First-principles data

Li2(BF4)F in P4222 / DFT (PBE) / net magnetization 0.00 Bohr magnetons per atom
Ni(ClO2)Cl2 in Pc / r2SCAN+U / net magnetization 0.00 Bohr magnetons per atom
sodium copper phosphide Na₂CuP in Cmcm, #63 / HSEsol / net magnetization 0.00 Bohr magnetons per atom
Ba4SnTeS4 in P21/m / DFT (r2SCAN) / net magnetization 0.00 Bohr magnetons per atom
Pt8Si3 in Pm-3m / DFT (r2SCAN) / net magnetization 0.00 Bohr magnetons per atom
Y-Sc compound YSc in P6̄m2, #187 / DFT (PBE) / net magnetization 0.00 Bohr magnetons per atom
Cr-Ni-Rh compound CrNiRh in Amm2, #38 / DFT (r2SCAN) / net magnetization 0.00 Bohr magnetons per atom
chromium vanadium nitride Cr₂VN₃ in R3̄m, #166 / DFT (PBE) / net magnetization 0.00 Bohr magnetons per atom
strontium magnesium titanium oxide SrMgTiO₄ in P4/nbm, #125 / DFT (r2SCAN) / net magnetization 0.00 Bohr magnetons per atom
NaKSO₄ in P3̄m1, #164 / DFT (r2SCAN) / net magnetization 0.00 Bohr magnetons per atom
strontium beryllium oxide SrBe₃O₄ in P6̄2c, #190 / r2SCAN+rVV10 / net magnetization 0.00 Bohr magnetons per atom
ruthenium bismuth bromide RuBi₄Br₂ in C2/m, #12 / r2SCAN+rVV10 / net magnetization 0.00 Bohr magnetons per atom
calcium scandium silicide CaSc₂Si₂ in I4/mmm, #139 / DFT (r2SCAN) / net magnetization 0.00 Bohr magnetons per atom
Ru-Be-Al compound RuBeAl₂ in Fm3̄m, #225 / DFT (r2SCAN) / net magnetization 0.00 Bohr magnetons per atom
Sc3SbI6 in Cm / rev-vdW-DF2 / net magnetization 0.00 Bohr magnetons per atom
thallium iron oxide TlFeO₂ in I4̄2d, #122 / hybrid DFT (HSE06) / net magnetization 0.00 Bohr magnetons per atom